Computed values

| compound | symmetry | case | functional | result |
|---|---|---|---|---|
| tetragonal Al2BiP | No. 122 | - | HSE06 | largest principal value of the lattice thermal conductivity tensor at 300 K (HSE06, phonon BTE) 24.18 W/(m·K) |
| Rh4Sn3As | Pm | - | r2SCAN | formation enthalpy -0.50 eV atom⁻¹ |
| rhombohedral Ta2MnAl3 | No. 166 | - | r2SCAN | shear elastic modulus 125 GPa; elastic modulus 299 GPa |
| TiTa2Mo | F-43m | (210) surface | r2SCAN | surface energy per unit area 2.53 J m-2 |